1. alpha-Cr$_2$O$_3$: r²SCAN+U (remark: the highest polar mode's) TO phonon wavenumber at the Brillouin zone centre 612 cm-1